compound & space group & theory & result \\
\hline
Rb3NdAc2O6 & C2/m & r²SCAN & Ac 5f electron count per atom (filled states) 0.5; normalized first moment of the occupied Ac 5f projected density of states about the VBM -0.93 eV; O 2p electron count per atom (filled states) 5.0; normalized first moment of the occupied O 2p projected density of states about the VBM -0.97 eV \\
La$_{5}$AuZn$_{2}$ & No. 140 & r²SCAN & resistivity–mean free path product along the worst axis 44.5 ×10⁻¹⁶ Ω m² \\